{"formula": "gaseous VS2⁺", "case": "triplet, rearranged, cation of: vanadium disulfide", "xc": "ωB97X-D3(BJ)", "closest V-S distance [Å]": 2.265, "bond angle ∠(S–V–S) [°]": 52}